Calculated properties

| Compound | Space group | Case | Method | Remark | Result |
|---|---|---|---|---|---|
| Cu₂Pt₃ | C2/m, No. 12 | - | HSE06 | doubtful: the k-mesh, or the interpolation on it, may be too coarse | density of states within about 0.4 eV of the Fermi energy 0.562 states/eV per atom |
| Pd₃ScMg₂ | P4/mmm, No. 123 | neutral vacancy on the Mg sublattice, calculated in a cell of 48 atoms | r2SCAN | - | density of states within about 0.4 eV of the Fermi energy 0.419 states/eV per atom |
| Mg₅Sr | P4/mmm, No. 123 | - | BLYP | - | density of states within about 0.4 eV of the Fermi energy 0.495 states/eV per atom |
| antiperovskite Co₃MgC | Pm-3m, No. 221 | - | PBEsol | - | density of states within about 0.4 eV of the Fermi energy 0.921 states/eV per atom; spin polarisation near the Fermi level -28.62 %; largest local magnetic moment (spin contribution) 0.378 μ_B |
| In₂GeSTe₂ | P3m1, No. 156 | neutral vacancy on the In sublattice (next to 3 S and 3 Te), calculated in a cell of 24 atoms | r2SCAN+SOC | - | density of states within about 0.4 eV of the Fermi energy 0.246 states/eV per atom |
| Zn₅AuY₂ | P2₁/m, No. 11 | Sn substitutional on Zn (6-fold site), 1/20 substitution | PBEsol | - | density of states within about 0.4 eV of the Fermi energy 0.530 states/eV per atom |
| TiPt3Si6 | P3m1 | neutral Pt interstitial, 30-atom cell | HSE06 | - | density of states within about 0.4 eV of the Fermi energy 0.268 states/eV per atom |
| Mo₄VSi₁₀ | I4/mmm, No. 139 | Sb substitutional on Si (site 5 of 5), 10% Sb doping | PBEsol | - | density of states within about 0.4 eV of the Fermi energy 0.206 states/eV per atom |
| Ru₆NbTa₅ | C2/m, No. 12 | neutral vacancy on the Ru sublattice (next to 2 Nb, 5 Ru and 6 Ta), calculated in a cell of 24 atoms | PBEsol | - | density of states within about 0.4 eV of the Fermi energy 0.697 states/eV per atom |
| Sn₃VS₆Se₂ | P2/m, No. 10 | Pb substitutional on Sn (site 2 of 3), 1/6 substitution | LDA | - | density of states within about 0.4 eV of the Fermi energy 0.382 states/eV per atom; spin polarisation near the Fermi level 32.62 %; total spin moment per cell 1.17 μ_B; largest local magnetic moment (spin contribution) 0.690 μ_B |
| Zn₄CuAu₂ | R-3m, No. 166 | - | r2SCAN+SOC | doubtful | density of states within about 0.4 eV of the Fermi energy 0.244 states/eV per atom |
| CuPd₃Se₆ | R3, No. 146 | Cl substitutional on Se (site 1 of 2), 1/24 substitution | optB88-vdW | - | density of states within about 0.4 eV of the Fermi energy 0.468 states/eV per atom |
| Ni₇Mn₂Y₃ | C2/m, No. 12 | Co substitutional on Mn, 1/6 substitution | r2SCAN | - | density of states within about 0.4 eV of the Fermi energy 0.695 states/eV per atom; spin polarisation near the Fermi level -31.89 %; total spin moment per cell 23.01 μ_B; largest local magnetic moment (spin contribution) 3.588 μ_B |
| NbWMo2Te8 | P-6m2 | - | HSE06 | - | density of states within about 0.4 eV of the Fermi energy 0.237 states/eV per atom |
| MoTi | Pmmn, No. 59 | - | HSEsol | - | density of states within about 0.4 eV of the Fermi energy 0.824 states/eV per atom |
| MoCu₇Au₈ | I4/mmm, No. 139 | middle one of the dopant pairs | PBEsol | - | density of states within about 0.4 eV of the Fermi energy 0.384 states/eV per atom; defect–defect interaction energy (negative if attractive) -1.192 eV |
| Y3NpSb4 | Pm-3m | - | PBEsol+SOC | - | density of states within about 0.4 eV of the Fermi energy 0.867 states/eV per atom; largest local magnetic moment (spin contribution) 3.337 μ_B; largest magnitude of the atomic orbital moment μL 4.117 μ_B; enthalpy of mixing ΔH_mix from the Fm-3m end members NpSb and YSb 4.652 meV/atom |
| PtSn₂TiSe₈ | P1, No. 1 | neutral vacancy on the Se sublattice (site 3 of 8), calculated in a cell of 24 atoms | r2SCAN+rVV10 | - | density of states within about 0.4 eV of the Fermi energy 0.178 states/eV per atom |
| PdF₃ | P321, No. 150 | - | PBEsol | - | density of states within about 0.4 eV of the Fermi energy 0.435 states/eV per atom |
| CuCaSb | P6₃/mmc, No. 194 | - | HISS | - | density of states within about 0.4 eV of the Fermi energy 0.031 states/eV per atom |
| MnCeSi | P4/nmm, No. 129 | - | HSE06 | - | density of states within about 0.4 eV of the Fermi energy 0.751 states/eV per atom |
| BiInAuNi₃ | P3m1, No. 156 | neutral vacancy on the Ni sublattice (next to 3 Au, 3 Bi, 2 In and 6 Ni), calculated in a cell of 36 atoms | HISS | - | density of states within about 0.4 eV of the Fermi energy 0.319 states/eV per atom |
| Al₄Cu₂Rh | Cmmm, No. 65 | neutral Cu antisite on the Rh site, calculated in a cell of 42 atoms | PBEsol | - | density of states within about 0.4 eV of the Fermi energy 0.221 states/eV per atom |
| LaYPdCu | F-43m | - | HSE06 | - | density of states within about 0.4 eV of the Fermi energy 0.584 states/eV per atom |